According to r²SCAN, Al$_4$B$_2$N$_4$AsP (Cm, #8) has a calculated energy band gap of 0.94 eV. According to r²SCAN+D3(BJ), In$_3$CuLa$_4$ (Pmm2, #25) (uniaxial strain ∥ [010]: -0.5%) has a density of states within about 0.2 eV of the Fermi energy of 0.829 states/eV per atom, an energy difference ΔE with respect to the unstrained lattice of 0.088 meV/atom and a σ (uniaxial, tension positive) of -0.188 GPa.